We ran LAK on r2SCAN geometries on an In atom (bonded to 6 O; 3.63 Å from the defect) at an O vacancy holding one H (charge -1; as H on metal; the missing O was bonded to 3 In and 1 Zn; nearest metals In at 2.1 Å, Zn at 2.3 Å, In at 2.5 Å, In at 2.8 Å and Ga at 3.0 Å) in amorphous InGaZnO4 (remark: such values missed their lab check, which had only other elements; a learned potential made the glass; it may ionize in a larger cell; metals trap two of the electrons, and in HSE06 such forms are almost never as stable as charge +1; includes a lasting rearrangement of the glass) and found that its C_Q(¹¹⁵In) is 219 MHz.